{"compound": "freestanding (100)-oriented HfO2 thin film 6 cation layers thick, cut from the ferroelectric orthorhombic Pca2_1 phase", "system": "polar axis c, in-plane lattice relaxed, with areas as cut, bare", "method": "r²SCAN on r²SCAN+rVV10 geometries", "remark": "not checked against measurements", "energy of the crystal that it was cut from relative to the bulk monoclinic (P21/c) phase [meV per cation]": 61.7}
{"compound": "a free-standing (100) film of 4 cation layers cut from polar orthorhombic (Pca21) Hf0.5Zr0.5O2", "system": "polar axis c, Hf and Zr in alternate planes, in-plane lattice relaxed, with areas as cut, bare, faces named by its polarization as cut", "method": "one-shot HSE06 on r²SCAN+rVV10 orbitals and geometries", "remark": "not checked against measurements", "energy of the crystal that it was cut from relative to the bulk monoclinic (P21/c) phase [meV per cation]": 66.1}
{"compound": "freestanding (001)-oriented ZrO2 thin film 6 cation layers thick, cut from the ferroelectric orthorhombic Pca2_1 phase", "system": "polar axis c, 1×2 cell, with 3 × (OH⁻ added on the positive face and H⁺ added on the negative face) per 53 Å² cell", "method": "PBEsol on r²SCAN+rVV10 geometries", "remark": "not checked against measurements", "energy of the crystal that it was cut from relative to the bulk monoclinic (P21/c) phase [meV per cation]": 52.3}